{"compound": "the reaction (CH3)2NNH2* → CH3N(CH2)NH2* + H* on Ru(0001) precovered with 1.3 PhEt per nm²", "system": "1.59 nm² cell, PhEt: ethylbenzene", "method": "optB88-vdW//rev-vdW-DF2", "remark": "the same calculation in rev-vdW-DF2 missed its lab check on clean surfaces' barriers; any barrier to entering the layer is left out", "transition-state energy relative to the gas-phase reactant [eV]": -0.63}
{"compound": "H2O* dissociation to OH* + H* on PF3/Mo(110) with 3.6 PF3 species/nm²", "system": "slab area 1.12 × 10⁻¹⁴ cm² per cell", "method": "r2SCAN+rVV10//rev-vdW-DF2", "remark": "the same calculation in rev-vdW-DF2 missed its lab check on clean surfaces' barriers; any barrier to entering the layer is left out", "transition-state energy relative to the gas-phase reactant [eV]": -0.53}
{"compound": "surface reaction MoO2Cl2* → MoOCl2* + O* on silicon-terminated tetragonal MoSi2(112) precovered with 4.0 N(CH3)2/nm²", "system": "slab area 1.24 × 10⁻¹⁴ cm² per cell", "method": "r2SCAN+rVV10//rev-vdW-DF2", "remark": "the same calculation in rev-vdW-DF2 missed its lab check on clean surfaces' barriers; the surface itself rearranges; any barrier to entering the layer is left out", "transition-state energy relative to the gas-phase reactant [eV]": -3.01}
{"compound": "reaction Ru(chd)(CO)3* → Ru(CO)3* + chd* on Al-terminated RuAl(100) precovered with 4.3 C2H5 per nm²", "system": "1.61 nm² cell, chd: 1,3-cyclohexadiene", "method": "r2SCAN+rVV10//rev-vdW-DF2", "remark": "the same calculation in rev-vdW-DF2 missed its lab check on clean surfaces' barriers; any barrier to entering the layer is left out", "transition-state energy relative to the gas-phase reactant [eV]": 0.09}
{"compound": "reaction Rh(EtCp)(cod)* → Rh(cod)* + (EtCp)* on Rh(111) precovered with 1.3 (EtCp) per nm²", "system": "1.57 nm² cell, cod: 1,5-cyclooctadiene", "method": "r2SCAN+rVV10//rev-vdW-DF2", "remark": "the same calculation in rev-vdW-DF2 missed its lab check on clean surfaces' barriers; the energy of spin polarization is rev-vdW-DF2's; the path may rise further; any barrier to entering the layer is left out; only an estimate, as no saddle converged; the slab's lower magnetic state isn't used", "transition-state energy relative to the gas-phase reactant [eV]": -0.69}
{"compound": "surface reaction Ir(acac)(CO)2* -> Ir(CO)2* + acac* on the (211) surface of Ir precovered with 7.7 CO per nm²", "system": "1.82 nm² cell, acac: acetylacetonate", "method": "optB88-vdW//rev-vdW-DF2", "remark": "the same calculation in rev-vdW-DF2 missed its lab check on clean surfaces' barriers", "transition-state energy relative to the gas-phase reactant [eV]": -1.76, "ETS(covered) − ETS(clean), both relative to the gas phase [eV]": 2.45}
{"compound": "reaction Ni(dmap)2* → Ni(CH3N(CH3)CH2C(CH3)O)(dmap)* + H* on Al/Ni-terminated NiAl(110) precovered with 11.0 H per nm²", "system": "1.64 nm² cell, dmap: 1-dimethylamino-2-propoxide", "method": "RPBE//rev-vdW-DF2", "remark": "the saddle has no imaginary mode on a rigid slab; any barrier to entering the layer is left out", "transition-state energy relative to the gas-phase reactant [eV]": 1.95}
{"compound": "CuCl dissociation (CuCl* → Cu* + Cl*) on Al-terminated θ-CuAl2(001) carrying 5.5 preadsorbed Cu per square nanometre", "system": "slab area 1.46 × 10⁻¹⁴ cm² per cell", "method": "rev-vdW-DF2", "remark": "this method missed its lab check on clean surfaces' barriers; the layer has a lower arrangement that the search missed; the surface itself rearranges; the layer rearranges into a lower form than its reference; a lower path, on which other bonds change too, may exist", "transition-state energy relative to the gas-phase reactant [eV]": -3.41}